| crystal | theory | remark | result |
|---|---|---|---|
| cubic copper(I) iodide (100) on top of zinc tin arsenide (100), fit 3 | r2SCAN+rVV10 with dielectric-dependent hybrid r2SCAN band edges | not checked against measurements | valence band offset ΔE_v (positive if lower in ZnSnAs2) -0.22 eV; conduction band offset ΔE_c (positive if lower in ZnSnAs2) 2.09 eV |
| cubic carbon (111) on top of magnesium telluride (10-10) | r2SCAN+rVV10 with HSE06 band edges | this method missed its lab check | valence band offset ΔE_v (positive if lower in MgTe) -0.67 eV; conduction band offset ΔE_c (positive if lower in MgTe) 1.52 eV |
| I4mm BaSrTi2O6(100) [perovskite (110)] on Pbam Bi2Al4O9(010) | r2SCAN+rVV10 with HSE06 band edges | - | valence band offset ΔE_v (positive if lower in Bi2Al4O9) -0.96 eV; conduction band offset ΔE_c (positive if lower in Bi2Al4O9) -1.46 eV |
| bismuth telluride (0001) on top of cubic lanthanum aluminate (110) | r2SCAN+rVV10 with HSE06 band edges | - | valence band offset ΔE_v (positive if lower in LaAlO3) 2.16 eV; conduction band offset ΔE_c (positive if lower in LaAlO3) -2.62 eV |